P63/mmc Zr(10-11) on C2/m Ga4GeO8(20-1), fit 2 | r2SCAN+rVV10 | smallest cross-interface atomic separation: 2.05 Å | interface dipole barrier: -2.31 eV
silicon ditelluride (10-10) grown on triclinic HZO(101) [baddeleyite (-101)], coincidence cell 2 | r2SCAN+rVV10 | smallest cross-interface atomic separation: 1.61 Å | interface dipole barrier: -0.0332 eV
trititanium aluminide (10-10) grown on gallium antimonide (110) | r2SCAN+rVV10 | smallest cross-interface atomic separation: 2.53 Å | interface dipole barrier: -0.906 eV
P63/mmc Mg(0001) on R3m InSe(0001) | r2SCAN+rVV10 | smallest cross-interface atomic separation: 2.86 Å | interface dipole barrier: -0.418 eV
yttrium monoselenide (100) grown on TiPtSn(100) | r2SCAN+rVV10 | smallest cross-interface atomic separation: 2.68 Å | interface dipole barrier: -1.18 eV
ruthenium aluminide (100) grown on rhombohedral barium titanate (11-20) | r2SCAN+rVV10 | smallest cross-interface atomic separation: 2.00 Å | interface dipole barrier: 0.973 eV
nickel nitride (10-11) grown on lead sulfide (110) | r2SCAN+rVV10 | smallest cross-interface atomic separation: 2.14 Å | interface dipole barrier: 0.396 eV
cesium peroxide (010) grown on silicon(111), coincidence cell 4 | r2SCAN+rVV10 | smallest cross-interface atomic separation: 1.61 Å